{"formula": "tetragonal Sn2Rh2Ba", "sg": "I4/mmm", "xc": "r2SCAN+rVV10", "mean atomic volume [Å³ per atom]": 23.8}
{"formula": "monoclinic Al4GaP2N3", "sg": "C2", "xc": "DFT-r2SCAN", "mean atomic volume [Å³ per atom]": 13.8}